Simulation summary

Calculations on an O atom (bonded to 4 In; 3.44 Å from the defect) at interstitial H (charge -1; as a hydroxyl; nearest metals Zn at 2.5 Å, In at 2.6 Å, In at 2.9 Å, In at 2.9 Å and In at 3.0 Å) in non-crystalline In-Zn oxide of metal composition In:Zn = 5:1 with HSE06 on r2SCAN geometries (remark: such values missed their lab check; a learned potential made the glass; it may ionize in a larger cell; metals trap two of the electrons, and in HSE06 such forms are almost never as stable as charge +1) yield an oxygen-17 quadrupolar coupling C_Q of -2.97 MHz.